Relaxed structures from a DFT study of the ligand transfer F* + Al(CH3)3 → CH3* + AlF(CH3)2, which hands CH3 to a top Al atom (originally bonded to 5 F) on α-AlF3(01-12) at its fivefold site

They can include metastable forms and reference structures, such as a clean host or a free molecule. Learned potentials proposed many of the starting structures, and made any amorphous part.

A slab (Al49C3F144H9), relaxed in r2SCAN+rVV10 with the first 56 atoms held:
205
Lattice="13.872 0 0 0.5614 13.8607 0 0 0 27.5" pbc="T T F"
F 6.68 0.451 6
F 13.616 0.451 6.001
F 3.353 3.916 6
F 10.285 3.914 6.001
F 6.958 7.379 6.001
F 13.898 7.383 6
F 3.633 10.847 6
F 10.57 10.849 6
F 1.965 0.369 7.363
F 8.901 0.369 7.363
F 3.991 1.794 7.396
F 10.927 1.794 7.397
F 5.574 3.834 7.363
F 12.509 3.834 7.362
F 0.663 5.26 7.395
F 7.6 5.259 7.396
F 2.246 7.3 7.363
F 9.181 7.299 7.362
F 4.272 8.725 7.396
F 11.207 8.725 7.395
F 5.854 10.765 7.363
F 12.791 10.765 7.363
F 0.944 12.19 7.396
F 7.88 12.19 7.396
Al 0.153 0.141 7.579
Al 7.089 0.141 7.579
Al 3.762 3.606 7.579
Al 10.697 3.606 7.58
Al 0.434 7.072 7.579
Al 7.37 7.071 7.579
Al 4.042 10.536 7.579
Al 10.978 10.537 7.579
Al 3.605 0.18 7.966
Al 10.541 0.18 7.967
Al 0.277 3.646 7.966
Al 7.214 3.645 7.967
Al 3.886 7.111 7.966
Al 10.822 7.111 7.965
Al 0.559 10.576 7.966
Al 7.494 10.576 7.966
F 6.93 1.913 8.076
F 13.866 1.913 8.076
F 2.002 3.298 8.083
F 8.938 3.297 8.086
F 3.603 5.378 8.076
F 10.539 5.378 8.075
F 5.611 6.763 8.085
F 12.546 6.763 8.082
F 7.211 8.843 8.075
F 14.147 8.843 8.077
F 2.283 10.227 8.084
F 9.219 10.228 8.083
F 3.883 12.308 8.076
F 10.819 12.308 8.077
F 5.891 13.693 8.084
F 12.827 13.693 8.084
F 0.813 6.806 9.431
F 7.748 6.809 9.424
F 4.414 10.269 9.421
F 11.354 10.271 9.418
F 1.091 13.718 9.417
F 8.025 13.731 9.419
F 4.144 3.358 9.451
F 11.065 3.373 9.482
F 3.282 0.605 9.612
F 10.226 0.599 9.615
F 6.919 4.086 9.611
F 13.823 4.114 9.587
F 3.567 7.519 9.617
F 10.515 7.51 9.62
F 7.172 10.998 9.614
F 14.114 10.99 9.619
F 0.684 2.009 10.809
F 5.449 0.597 10.869
F 12.394 0.591 10.874
F 7.611 2.017 10.861
F 2.154 4.077 10.851
F 9.089 4.079 10.943
F 4.28 5.48 10.949
F 5.732 7.532 10.863
F 12.68 7.522 10.882
F 0.934 8.94 10.926
F 7.871 8.952 10.891
F 2.395 10.993 10.878
F 9.332 11.002 10.874
F 4.541 12.413 10.869
F 11.486 12.409 10.868
F 11.225 5.479 10.977
Al 0.267 0.278 11.126
Al 7.205 0.282 11.132
Al 0.55 7.196 11.15
Al 7.483 7.209 11.139
Al 4.15 10.677 11.134
Al 11.085 10.678 11.133
Al 3.896 3.74 11.209
Al 3.736 0.28 11.343
Al 0.434 3.738 11.251
Al 10.836 3.738 11.279
Al 7.369 3.75 11.328
Al 10.674 0.274 11.354
Al 4.023 7.217 11.352
Al 10.956 7.214 11.361
Al 0.683 10.679 11.357
Al 7.62 10.682 11.351
F 3.484 2.034 11.617
F 10.432 2.018 11.629
F 5.622 3.408 11.61
F 12.595 3.386 11.608
F 7.099 5.512 11.616
F 14.065 5.483 11.624
F 2.268 6.89 11.619
F 9.196 6.903 11.62
F 3.762 8.981 11.601
F 10.697 8.985 11.585
F 5.865 10.36 11.611
F 12.804 10.359 11.615
F 7.368 12.445 11.611
F 14.314 12.446 11.624
F 2.538 13.821 11.61
F 9.476 13.809 11.61
F 6.878 0.755 12.863
F 13.835 0.795 12.868
F 0.963 3.428 12.937
F 14.105 7.583 12.915
F 7.14 7.667 12.877
F 3.835 11.143 12.871
F 10.773 11.137 12.87
F 7.781 3.473 13.033
F 3.6 4.139 12.979
F 10.629 4.104 13.026
F 4.414 6.997 13.069
F 11.37 7.044 13.067
F 1.07 10.404 13.078
F 7.998 10.411 13.073
F 4.67 13.837 13.061
F 11.631 13.815 13.062
F 4.231 2.111 14.335
F 11.208 2.085 14.336
F 5.79 4.153 14.304
F 12.834 4.175 14.299
F 2.08 0.667 14.42
F 9.022 0.65 14.397
F 2.349 7.561 14.395
F 9.29 7.655 14.361
F 4.513 9.097 14.426
F 5.981 11.051 14.421
F 12.932 11.057 14.413
F 1.2 12.561 14.379
F 8.128 12.554 14.393
Al 0.349 0.431 14.514
Al 7.289 0.428 14.511
F 7.861 5.647 14.522
Al 7.565 7.393 14.526
F 11.474 9.113 14.454
Al 4.241 10.835 14.522
Al 11.181 10.842 14.524
Al 0.619 3.811 14.597
Al 0.617 7.374 14.582
Al 4.061 3.848 14.725
Al 7.509 3.863 14.793
F 0.915 5.589 14.775
Al 3.867 0.413 14.89
Al 10.799 0.434 14.896
Al 11.019 3.829 14.911
Al 4.132 7.348 14.893
Al 11.043 7.356 14.895
Al 0.816 10.825 14.908
Al 7.751 10.821 14.914
F 10.716 5.625 14.983
F 5.665 0.1 15.097
F 12.629 0.128 15.136
F 0.246 2.143 15.129
F 7.127 2.089 15.094
F 9.206 3.559 15.111
F 3.818 5.582 15.053
F 5.94 7.057 15.12
F 12.868 7.063 15.146
F 7.422 9.028 15.148
F 2.613 10.514 15.097
F 9.548 10.519 15.094
F 4.106 12.478 15.126
F 11.066 12.48 15.124
F 2.271 3.584 15.151
F 0.513 9.022 15.156
F 4.528 3.566 16.418
F 3.549 0.82 16.474
F 10.462 0.781 16.487
F 7.078 4.214 16.478
F 3.807 7.751 16.479
F 10.723 7.763 16.481
F 0.541 11.261 16.488
F 7.461 11.251 16.493
C 11.657 3.653 16.755
H 12.24 2.749 16.951
H 12.265 4.519 17.054
H 10.832 3.619 17.472
H 5.776 1.115 17.666
Al 5.82 3.668 17.703
H 7.406 1.695 18.047
C 6.339 1.873 18.217
H 5.087 6.077 18.166
C 5.407 5.223 18.771
H 6.16 1.678 19.277
H 6.268 5.549 19.361
H 4.603 5.024 19.485

A slab (Al49C3F144H9), relaxed in r2SCAN+rVV10 with the first 56 atoms held:
205
Lattice="13.872 0 0 0.5614 13.8607 0 0 0 27.5" pbc="T T F"
F 6.68 0.451 6
F 13.616 0.451 6.001
F 3.353 3.916 6
F 10.285 3.914 6.001
F 6.958 7.379 6.001
F 13.898 7.383 6
F 3.633 10.847 6
F 10.57 10.849 6
F 1.965 0.369 7.363
F 8.901 0.369 7.363
F 3.991 1.794 7.396
F 10.927 1.794 7.397
F 5.574 3.834 7.363
F 12.509 3.834 7.362
F 0.663 5.26 7.395
F 7.6 5.259 7.396
F 2.246 7.3 7.363
F 9.181 7.299 7.362
F 4.272 8.725 7.396
F 11.207 8.725 7.395
F 5.854 10.765 7.363
F 12.791 10.765 7.363
F 0.944 12.19 7.396
F 7.88 12.19 7.396
Al 0.153 0.141 7.579
Al 7.089 0.141 7.579
Al 3.762 3.606 7.579
Al 10.697 3.606 7.58
Al 0.434 7.072 7.579
Al 7.37 7.071 7.579
Al 4.042 10.536 7.579
Al 10.978 10.537 7.579
Al 3.605 0.18 7.966
Al 10.541 0.18 7.967
Al 0.277 3.646 7.966
Al 7.214 3.645 7.967
Al 3.886 7.111 7.966
Al 10.822 7.111 7.965
Al 0.559 10.576 7.966
Al 7.494 10.576 7.966
F 6.93 1.913 8.076
F 13.866 1.913 8.076
F 2.002 3.298 8.083
F 8.938 3.297 8.086
F 3.603 5.378 8.076
F 10.539 5.378 8.075
F 5.611 6.763 8.085
F 12.546 6.763 8.082
F 7.211 8.843 8.075
F 14.147 8.843 8.077
F 2.283 10.227 8.084
F 9.219 10.228 8.083
F 3.883 12.308 8.076
F 10.819 12.308 8.077
F 5.891 13.693 8.084
F 12.827 13.693 8.084
F 0.813 6.806 9.431
F 7.748 6.809 9.423
F 4.414 10.269 9.421
F 11.354 10.27 9.418
F 1.091 13.718 9.417
F 8.025 13.731 9.419
F 4.144 3.358 9.451
F 11.065 3.373 9.482
F 3.282 0.605 9.612
F 10.226 0.599 9.615
F 6.919 4.086 9.611
F 13.824 4.114 9.587
F 3.567 7.518 9.618
F 10.515 7.51 9.62
F 7.171 10.998 9.613
F 14.114 10.99 9.619
F 0.685 2.008 10.81
F 5.449 0.596 10.87
F 12.394 0.591 10.874
F 7.612 2.017 10.861
F 2.154 4.077 10.851
F 9.089 4.079 10.942
F 5.732 7.532 10.864
F 12.68 7.522 10.883
F 0.933 8.94 10.927
F 7.871 8.951 10.891
F 2.395 10.993 10.878
F 9.332 11.001 10.872
F 4.541 12.412 10.87
F 11.486 12.409 10.868
F 4.281 5.48 10.951
F 11.225 5.479 10.977
Al 0.267 0.278 11.126
Al 7.205 0.282 11.132
Al 7.483 7.209 11.139
Al 4.15 10.676 11.134
Al 11.085 10.678 11.132
Al 3.897 3.739 11.209
Al 0.55 7.196 11.15
Al 3.736 0.28 11.343
Al 0.435 3.738 11.251
Al 10.836 3.738 11.279
Al 7.37 3.75 11.327
Al 7.62 10.682 11.35
Al 10.674 0.274 11.354
Al 4.023 7.217 11.353
Al 10.956 7.214 11.361
Al 0.683 10.679 11.358
F 3.484 2.033 11.617
F 10.432 2.018 11.629
F 5.622 3.407 11.61
F 12.596 3.386 11.607
F 7.1 5.512 11.616
F 14.065 5.483 11.625
F 2.268 6.889 11.62
F 9.196 6.903 11.62
F 3.762 8.981 11.602
F 10.697 8.985 11.585
F 5.865 10.359 11.612
F 12.803 10.36 11.615
F 7.369 12.444 11.611
F 14.313 12.446 11.624
F 2.538 13.821 11.611
F 9.477 13.809 11.61
F 6.88 0.754 12.863
F 13.835 0.797 12.868
F 0.965 3.429 12.938
F 14.106 7.582 12.917
F 7.138 7.667 12.876
F 3.834 11.141 12.871
F 10.77 11.138 12.869
F 7.783 3.473 13.031
F 3.601 4.137 12.979
F 10.628 4.105 13.025
F 4.413 6.999 13.071
F 11.369 7.042 13.067
F 1.07 10.404 13.079
F 7.999 10.411 13.072
F 4.668 13.837 13.061
F 11.631 13.817 13.062
F 4.231 2.109 14.337
F 11.206 2.085 14.338
F 5.79 4.152 14.303
F 12.834 4.174 14.291
F 2.08 0.668 14.424
F 9.022 0.652 14.4
F 2.349 7.56 14.399
F 9.288 7.653 14.358
F 4.512 9.097 14.438
F 11.473 9.113 14.447
F 5.981 11.052 14.416
F 12.93 11.055 14.411
F 1.199 12.562 14.377
F 8.129 12.553 14.394
Al 0.349 0.432 14.515
Al 7.289 0.428 14.512
F 7.86 5.647 14.52
Al 7.564 7.392 14.525
Al 4.24 10.835 14.522
Al 11.179 10.841 14.522
Al 0.619 3.812 14.598
Al 0.616 7.375 14.585
Al 4.062 3.846 14.726
Al 7.511 3.863 14.79
F 0.912 5.589 14.78
Al 3.868 0.412 14.891
Al 10.798 0.432 14.895
Al 11.021 3.831 14.908
Al 4.131 7.345 14.897
Al 11.041 7.358 14.895
Al 0.814 10.827 14.908
Al 7.75 10.821 14.911
F 10.717 5.626 14.986
F 5.665 0.098 15.094
F 12.629 0.129 15.136
F 0.245 2.144 15.13
F 7.127 2.09 15.088
F 9.208 3.56 15.112
F 3.82 5.579 15.053
F 5.94 7.056 15.121
F 12.866 7.066 15.148
F 7.42 9.028 15.145
F 2.611 10.516 15.099
F 9.547 10.517 15.093
F 4.106 12.478 15.126
F 11.064 12.479 15.12
F 2.271 3.584 15.152
F 0.514 9.023 15.159
F 4.533 3.561 16.42
F 3.553 0.817 16.476
F 10.464 0.772 16.489
F 7.079 4.213 16.476
F 3.805 7.74 16.485
F 10.716 7.773 16.478
F 7.459 11.249 16.491
F 0.534 11.267 16.487
C 11.662 3.655 16.752
H 12.183 2.719 16.969
H 12.329 4.485 17.03
H 10.841 3.698 17.474
H 5.776 1.074 17.643
Al 5.835 3.628 17.697
H 7.431 1.646 17.927
C 6.376 1.826 18.162
H 5.125 6.026 18.249
C 5.436 5.147 18.821
H 6.263 1.624 19.23
H 6.307 5.439 19.416
H 4.635 4.93 19.532

A slab (Al48CF143H3), relaxed in r2SCAN+rVV10 with the first 56 atoms held:
195
Lattice="13.872 0 0 0.5614 13.8607 0 0 0 27.5" pbc="T T F"
F 6.68 0.451 6
F 13.616 0.451 6.001
F 3.353 3.916 6
F 10.285 3.914 6.001
F 6.958 7.379 6.001
F 13.898 7.383 6
F 3.633 10.847 6
F 10.57 10.849 6
F 1.965 0.369 7.363
F 8.901 0.369 7.363
F 3.991 1.794 7.396
F 10.927 1.794 7.397
F 5.574 3.834 7.363
F 12.509 3.834 7.362
F 0.663 5.26 7.395
F 7.6 5.259 7.396
F 2.246 7.3 7.363
F 9.181 7.299 7.362
F 4.272 8.725 7.396
F 11.207 8.725 7.395
F 5.854 10.765 7.363
F 12.791 10.765 7.363
F 0.944 12.19 7.396
F 7.88 12.19 7.396
Al 0.153 0.141 7.579
Al 7.089 0.141 7.579
Al 3.762 3.606 7.579
Al 10.697 3.606 7.58
Al 0.434 7.072 7.579
Al 7.37 7.071 7.579
Al 4.042 10.536 7.579
Al 10.978 10.537 7.579
Al 3.605 0.18 7.966
Al 10.541 0.18 7.967
Al 0.277 3.646 7.966
Al 7.214 3.645 7.967
Al 3.886 7.111 7.966
Al 10.822 7.111 7.965
Al 0.559 10.576 7.966
Al 7.494 10.576 7.966
F 6.93 1.913 8.076
F 13.866 1.913 8.076
F 2.002 3.298 8.083
F 8.938 3.297 8.086
F 3.603 5.378 8.076
F 10.539 5.378 8.075
F 5.611 6.763 8.085
F 12.546 6.763 8.082
F 7.211 8.843 8.075
F 14.147 8.843 8.077
F 2.283 10.227 8.084
F 9.219 10.228 8.083
F 3.883 12.308 8.076
F 10.819 12.308 8.077
F 5.891 13.693 8.084
F 12.827 13.693 8.084
F 4.158 3.337 9.414
F 0.815 6.804 9.43
F 7.744 6.812 9.426
F 4.414 10.274 9.427
F 11.356 10.268 9.417
F 1.096 13.718 9.418
F 8.021 13.738 9.425
F 11.056 3.372 9.483
F 3.286 0.606 9.615
F 10.23 0.597 9.615
F 6.926 4.069 9.623
F 13.811 4.113 9.584
F 3.567 7.535 9.615
F 10.519 7.509 9.621
F 7.173 10.998 9.614
F 14.12 10.989 9.621
F 0.69 2.007 10.809
F 2.147 4.072 10.795
F 5.447 0.603 10.882
F 12.4 0.588 10.874
F 7.6 2.019 10.889
F 4.278 5.485 10.889
F 5.729 7.536 10.873
F 12.685 7.516 10.887
F 0.939 8.935 10.928
F 7.873 8.953 10.888
F 2.401 10.989 10.883
F 9.335 11 10.873
F 4.543 12.419 10.892
F 11.491 12.404 10.862
F 9.08 4.072 10.974
F 11.225 5.475 10.969
Al 0.269 0.275 11.128
Al 7.207 0.282 11.143
Al 3.891 3.746 11.124
Al 0.553 7.193 11.15
Al 7.486 7.211 11.145
Al 4.155 10.676 11.142
Al 11.088 10.674 11.133
Al 0.43 3.734 11.245
Al 10.833 3.734 11.281
Al 4.025 7.217 11.349
Al 3.738 0.289 11.352
Al 10.678 0.269 11.354
Al 7.363 3.751 11.368
Al 10.957 7.208 11.363
Al 0.687 10.676 11.359
Al 7.625 10.682 11.353
F 10.437 2.011 11.628
F 3.482 2.056 11.609
F 5.591 3.428 11.608
F 12.598 3.378 11.602
F 7.086 5.517 11.614
F 14.074 5.476 11.623
F 2.273 6.88 11.612
F 9.198 6.9 11.619
F 3.767 8.976 11.619
F 10.702 8.981 11.585
F 5.868 10.358 11.614
F 12.809 10.357 11.614
F 7.368 12.443 11.61
F 14.322 12.444 11.627
F 2.544 13.828 11.617
F 9.481 13.804 11.609
F 6.878 0.74 12.876
F 13.851 0.798 12.874
F 0.993 3.434 12.932
F 3.54 4.208 12.88
F 14.124 7.57 12.921
F 7.143 7.682 12.875
F 3.839 11.142 12.879
F 10.777 11.134 12.868
F 10.634 4.106 13.017
F 4.099 0.036 13.083
F 7.7 3.475 13.082
F 4.396 6.939 13.076
F 11.375 7.033 13.066
F 1.079 10.397 13.078
F 8.002 10.417 13.075
F 11.651 13.799 13.053
F 12.838 4.176 14.22
F 11.236 2.071 14.314
F 9.04 0.632 14.369
F 4.208 2.164 14.443
F 5.716 4.105 14.4
F 7.855 5.639 14.428
F 2.361 7.506 14.409
F 9.298 7.646 14.367
F 4.501 9.078 14.419
F 11.479 9.106 14.438
F 5.981 11.032 14.426
F 12.94 11.044 14.406
F 1.212 12.557 14.368
F 8.124 12.55 14.424
Al 0.355 0.425 14.521
Al 7.305 0.432 14.526
F 2.088 0.669 14.462
Al 3.997 3.897 14.522
Al 7.573 7.366 14.523
Al 4.245 10.821 14.529
Al 11.186 10.832 14.523
Al 0.599 3.809 14.593
Al 0.622 7.364 14.592
F 0.912 5.57 14.802
Al 3.873 0.399 14.932
Al 10.807 0.428 14.883
Al 11.027 3.82 14.893
Al 7.516 3.871 14.922
Al 4.147 7.333 14.911
Al 11.044 7.35 14.899
Al 0.82 10.822 14.905
Al 7.756 10.805 14.922
F 10.734 5.619 14.992
F 5.661 0.107 15.095
F 12.642 0.121 15.141
F 7.156 2.061 15.143
F 0.258 2.151 15.13
F 9.245 3.533 15.079
F 2.299 3.595 15.13
F 3.836 5.521 15.144
F 5.935 7.045 15.104
F 12.876 7.061 15.147
F 7.426 9.01 15.139
F 2.618 10.51 15.104
F 9.553 10.513 15.097
F 4.113 12.47 15.132
F 11.08 12.471 15.117
F 0.538 9.014 15.157
F 3.567 0.818 16.512
F 10.474 0.771 16.473
F 7.131 4.304 16.483
F 3.802 7.733 16.488
F 10.746 7.78 16.48
F 7.451 11.224 16.501
F 0.54 11.27 16.48
C 11.753 3.646 16.708
H 12.534 4.397 16.916
H 12.159 2.663 16.957
H 10.983 3.841 17.461
